{"formula": "AgC₂N₂H₄S", "sg": "P1̄", "case": "V_{H}× defect (site 1 of 4), supercell size: 60 atoms", "xc": "MGGAC", "total spin magnetic moment of the cell [μB]": 1.012, "highest spin magnetic moment among all atomic sites [μB]": 0.521}